{"formula": "Co₂Rh₅Ir₂", "sg": "C2/m", "xc": "DFT-r2SCAN", "formation energy [eV/atom]": 0.0}
{"formula": "Na₂SrMnBr₆", "sg": "R3", "xc": "r2SCAN+U+rVV10", "formation energy [eV/atom]": -1.8}
{"formula": "Rh₄Pt₅", "sg": "I4/mmm", "xc": "DFT-r2SCAN", "formation energy [eV/atom]": 0.0}
{"formula": "Y₅PdAu₄", "sg": "P4/mmm", "xc": "DFT-r2SCAN", "formation energy [eV/atom]": -0.9}
{"formula": "Bi₈Rh₈O₂₇", "sg": "R3m", "xc": "DFT-r2SCAN", "formation energy [eV/atom]": -1.1}
{"formula": "Nb₁₀Si₇", "sg": "P3̄1m", "xc": "DFT-r2SCAN", "formation energy [eV/atom]": -0.7}
{"formula": "Fe₄Si", "sg": "I4/m", "xc": "DFT-r2SCAN", "formation energy [eV/atom]": -0.1}
{"formula": "Li₂(NH₃)₈Te₂", "sg": "P1̄", "xc": "r2SCAN+rVV10", "formation energy [eV/atom]": -0.5}
{"formula": "K₃Ce₂PuSe₆", "sg": "C2/m", "xc": "r2SCAN+rVV10", "formation energy [eV/atom]": -2.0}
{"formula": "PuPt₂Si₂", "sg": "P4/nmm", "xc": "DFT-r2SCAN", "formation energy [eV/atom]": -1.0}
{"formula": "Sr₈SnBi₅", "sg": "I4̄", "xc": "r2SCAN+rVV10", "formation energy [eV/atom]": -1.0}
{"formula": "Pr₇C₃I₁₀", "sg": "P1̄", "xc": "r2SCAN+rVV10", "formation energy [eV/atom]": -1.4}